Compound  Symmetry  Case  Method  Remark  Result
TlNiAlF6  P312  +1.2% biaxial strain in the (0001) plane  DFT-PBEsol  -  CBM effective mass 5.03 m₀
Hf5Cr2N3  R-3m  -  PET-OMat-S (machine-learned potential)  without LO-TO splitting  highest phonon wavenumber at q = 0 (without LO–TO splitting) 493 cm⁻¹
ordered Ba0.5Sr0.5PdRh2In4  P2/m  -  DFT (r2SCAN)  -  V/N 22.4 A^3/atom
Mo2CoPt2CuAl2  P-4m2  at the lattice parameters of Ti2CoPt2CuAl2  DFT (r2SCAN)  -  net magnetic moment μ 0.70 μB per atom
PbSnMgSe3  Imm2  -  DFT-PBEsol  -  enthalpy of formation -0.71 eV atom⁻¹
HfMoCN  R3m  -  LAK  doubtful: it includes the strain energy of another functional's geometry  enthalpy of formation -0.81 eV atom⁻¹
Sr2BaAsPO8  R3m  -  mBEEF  doubtful: it includes the strain energy of another functional's geometry  enthalpy of formation -2.89 eV atom⁻¹
TaMo6  Fmmm  -  PET-MAD-S 1.6 (machine-learned potential)  -  G_VRH 95.10 GPa; Hill Young's modulus EH 241.3 GPa; energy relative to the I4/mmm phase 39.51 meV per atom; Voigt-Reuss-Hill Poisson ratio ν_VRH 0.269; longitudinal acoustic velocity (polycrystalline average) 5.186 km/s; S-wave velocity of the polycrystalline material 2.918 km/s
Ba2BiTaO6  Pmm2  -3% strain applied along the [010] axis  DFT-PBEsol  -  maximum first-shell bond length around bismuth 2.377 Å; mean strain normal to the load axis 1.281 %
B4NP2As  Pmm2  -  mBEEF  -  CBM effective mass 0.33 m₀
ZrAs2O6F2  P-3m1  [0001] axis strained by +2.4%, remaining dimensions unchanged  G0W0+BSE  -  binding energy of the first direct exciton 1.358 eV; lowest bright exciton energy 6.550 eV; refractive index at λ = 589 nm from the Bethe–Salpeter equation 1.683
C14H24Pb2  C2/m  -  evGW0@r²SCAN  -  calculated minimum direct energy gap 7.120 eV